Zr₃RuW₂Si₃ in No. 38; DFT-r2SCAN (remark: doubtful: it includes the strain energy of another functional's geometry); mixing energy relative to ZrRuSi and ZrWSi in the P-62m structure -31.41 meV atom⁻¹